BiCuF<sub>4</sub> (space group R-3m) was studied in WC, where its calculated band gap equals 0.8 eV.
Within MACE-MPA-0+D3(BJ) (machine-learned potential), ordered Ge<sub>0.5</sub>Si<sub>0.5</sub>C (space group P-6m2) (+0.75% biaxial strain in the (0001) plane) is found to have an atomic volume of 16 Å3/atom.